{"compound": "Sc₃Ir", "space_group": "Pnma", "method": "r2SCAN", "mean Bader charge (Sc) [e]": 1.13, "mean Bader charge (Ir) [e]": -3.39}
{"compound": "Zr₂Ru₃Ga₂", "space_group": "C2/m", "method": "r2SCAN", "mean Bader charge (Zr) [e]": 1.59, "mean Bader charge (Ru) [e]": -1.09, "mean Bader charge (Ga) [e]": 0.04}
{"compound": "Y₂Fe₅B₄", "space_group": "Fmmm", "method": "r2SCAN", "mean Bader charge (Y) [e]": 1.69, "mean Bader charge (Fe) [e]": 0.01, "mean Bader charge (B) [e]": -0.85}
{"compound": "C13H10O3S4", "space_group": "P-1", "method": "r2SCAN+rVV10", "mean Bader charge (C) [e]": 0.14, "mean Bader charge (H) [e]": 0.07, "mean Bader charge (O) [e]": -1.20, "mean Bader charge (S) [e]": 0.27}